Simulation summary

compound  system  functional  remark  result
*Al(CH3)3Cl → *Al(CH3)3 + *Cl over Ru(0001)  -  r²SCAN+rVV10//rev-vdW-DF2  the same calculation in rev-vdW-DF2 missed its lab check; a bond is so stretched that an adsorbate may be little more than its pieces; only an estimate, as no saddle converged  activation barrier from the adsorbed reactant 0.24 eV
reaction Al(CH3CH(CH2)CH3)(hfac)* → Al(hfac)* + CH3CH(CH2)CH3* on Al/Cu-terminated η2-CuAl(001) (axes b < c < a)  hfac: hexafluoroacetylacetonate  r²SCAN+rVV10//rev-vdW-DF2  the same calculation in rev-vdW-DF2 missed its lab check  activation barrier from the adsorbed reactant 1.92 eV
reaction Ir(CH2CHCHCH2)(Cp)* → Ir(cyclo[CCHCHCHCH])(CH2CHCHCH2)* + H* on Ir(111) precovered with 5.6 CO per nm²  cell cross-section 1.61 nm^2  r²SCAN+rVV10//rev-vdW-DF2  the same calculation in rev-vdW-DF2 missed its lab check on clean surfaces' barriers; the barrier may be too low, as DFT didn't follow the whole path  activation barrier from the adsorbed reactant 0.27 eV; energy of the transition state less that on the clean surface, both relative to the gas -0.07 eV
reaction Co(acac)3* → Co(CH3C(O)CHC(CH2)O)(acac)2* + H* on Si-terminated CoSi2(111) precovered with 6.1 H per nm²  1.49 nm² cell, acac: acetylacetonate  RPBE//rev-vdW-DF2  the reactant is unbound in this method, so this means little  activation barrier from the adsorbed reactant 0.79 eV
the reaction SiHCl3* → SiHCl2* + Cl* on Si-terminated tetragonal MoSi2(112) precovered with 8.1 Cl per nm²  1.24 nm² cell  rev-vdW-DF2  this method missed its lab check on clean surfaces' barriers; the surface itself rearranges; the layer has a lower arrangement that the search missed; the layer rearranges into a higher form than its reference, and a lower one may exist; may include a further rebuilding of the surface  activation barrier from the adsorbed reactant 2.72 eV
reaction MoCp2Cl2* → MoCpCl2* + (Cp)* on Mo(110) precovered with 11.4 H per nm²  cell cross-section 1.75 nm^2  RPBE//rev-vdW-DF2  an adsorbed state may be short-lived; DFT didn't follow the whole path  activation barrier from the adsorbed reactant 1.66 eV
the reaction Al(CH3)(Cp)* → Al(Cp)* + CH3* on Al-terminated NiAl(100)  -  rev-vdW-DF2  this method missed its lab check; an adsorbate's ring lies on the surface, and has nearly left its metal; the saddle is mainly another motion than the bond's breaking  activation barrier from the adsorbed reactant 0.57 eV
ZrI* decomposition into Zr* and I* on the Al-terminated (110) surface of D0₂₃-structured ZrAl3  -  r²SCAN+rVV10//rev-vdW-DF2  the same calculation in rev-vdW-DF2 missed its lab check  activation barrier from the adsorbed reactant 1.03 eV
dissociation of SiCl2OCH3* into SiClOCH3* and Cl* on the Si-terminated HfSi(210) surface (lattice parameters b < c < a)  -  optB88-vdW//rev-vdW-DF2  the same calculation in rev-vdW-DF2 missed its lab check  activation barrier from the adsorbed reactant 0.03 eV
the reaction RhO(acac)* → Rh(acac)* + O* on Rh(100)  acac: acetylacetonate  optB88-vdW//rev-vdW-DF2  the same calculation in rev-vdW-DF2 missed its lab check  activation barrier from the adsorbed reactant 0.60 eV
surface reaction Ni(CH2CHCH2)2(ads) → Ni(CH2CHCH2)(CH2CHCH)(ads) + H(ads) on NiSi(111) (Ni/Si termination, Ni precoverage 7.8 nm⁻²)  cell cross-section 1.16 nm^2  rev-vdW-DF2  this method missed its lab check on clean surfaces' barriers; an adsorbed state may be short-lived; the barrier may be far too high, as the path may not begin at the reactant's lowest pose; a lower path, on which other bonds change too, may exist  activation barrier from the adsorbed reactant 1.14 eV
CH3C(CH2)NH2* → CH3C(CH)NH2* + H* on θ-CuAl2(101) (Al/Cu-terminated)  -  optB88-vdW//rev-vdW-DF2  the same calculation in rev-vdW-DF2 missed its lab check  activation barrier from the adsorbed reactant 1.23 eV; energy of the transition state relative to the gas-phase reactant 0.25 eV
the reaction SiH4* → SiH3* + H* on Si-terminated TaSi2(10-12) precovered with 11.8 Si per nm²  1.53 nm² cell  r²SCAN+rVV10//rev-vdW-DF2  the same calculation in rev-vdW-DF2 missed its lab check on clean surfaces' barriers  activation barrier from the adsorbed reactant 0.50 eV; reverse activation barrier from the separately adsorbed products 1.87 eV; energy of the transition state relative to the gas-phase reactant 0.18 eV
the reaction HfCp(NH)Cl* → HfCpNCl* + H* on Hf/N-terminated HfN(100)  -  optB88-vdW//rev-vdW-DF2  the same calculation in rev-vdW-DF2 missed its lab check; the barrier may be too low, as DFT didn't follow the whole path  activation barrier from the adsorbed reactant 1.51 eV
the reaction CH3C(C)CH3* → CH3C(C)CH2* + H* on Al/Ru-terminated RuAl(110)  -  optB88-vdW//rev-vdW-DF2  the same calculation in rev-vdW-DF2 missed its lab check  activation barrier from the adsorbed reactant 0.71 eV
surface reaction SiH4* → SiH3* + H* on the silicon-terminated (111) face of C54-phase TiSi2 at an initial CH3 coverage of 10.3 per nm²  cell cross-section 1.36 nm^2  r²SCAN+rVV10//rev-vdW-DF2  the same calculation in rev-vdW-DF2 missed its lab check on clean surfaces' barriers; the surface itself rearranges; the layer has a lower arrangement that the search missed; may include a further rebuilding of the surface  activation barrier from the adsorbed reactant 0.76 eV
reaction Mo(NH3)Cp2* → Mo(NH2)Cp2* + H* on Mo/N-terminated β-Mo2N(001)  -  RPBE//rev-vdW-DF2  an adsorbate's ring lies on the surface, and has nearly left its metal  activation barrier from the adsorbed reactant 0.95 eV